First-principles data

- unsupported w-ZnO(0001) film (P6_3mc, 7 cation layers), 2×2 cell, with 2 × (OH⁻ added on the positive face and H⁺ added on the negative face), doped with 1 Ga for Zn and 1 N for O per 36 Å² cell, dopants in the outermost cation layer at the polarization's positive face: r2SCAN on r2SCAN+rVV10 geometries (remark: not checked against measurements) solution energy (taking up β-Ga2O3 and NH3 and giving off wurtzite ZnO and H2O) 1.134 eV per Ga